First-principles data

Sc4IrZn3 [P4/mmm, #123]; r2SCAN; reflectance (450 nm) 41 %; reflectance (550 nm) 47 %; reflectance (633 nm) 49 %; reflectance (650 nm) 49 %
Zn2P3Cl [C2/c, #15]; r2SCAN; electron mass (at 11° from [10−1]) 0.30 m_e; electron mass (at 12° from [101]) 0.36 m_e; electron mass (along b) 1.1 m_e
Ca2La3Sb3 [P6_3/mcm, #193]; r²SCAN+rVV10; mean Bader basin volume (Ca) 15.4 Å³; mean Bader basin volume (La) 28.8 Å³; mean Bader basin volume (Sb) 43.9 Å³
ZrTa5Mo6 [Immm, #71]; r2SCAN; states at Fermi level with spin-orbit coupling 0.80 per eV per atom
PdV2Se6 [C2/m, #12]; r²SCAN+rVV10; unscreened plasma energy of free electrons 1.88 eV; least unscreened plasma energy over polarisations 0.57 eV; lowest plasmon 7.06 eV; sunlight absorbed by an opaque piece 56 %; daylight through a 10 nm film 30 %; width of hyperbolic range 0.00 eV
Na2BaNpF8 [I-4m2, #119]; HSE06; theoretical band gap 4.1 eV
Ir2PdZn6 [P-31m, #162]; r2SCAN; field gradient Vzz (Pd) -10.0 ×10²¹ V/m²; field gradient's asymmetry (Pd) 0.00; quadrupole coupling size (Pd) 160 MHz; highest NQR line (Pd) 47.9 MHz; field gradient Vzz (Zn) 3.49 ×10²¹ V/m²; field gradient's asymmetry (Zn) 0.79
CsScP2S7 [C2, #5]; r²SCAN+rVV10; bulk modulus 20 GPa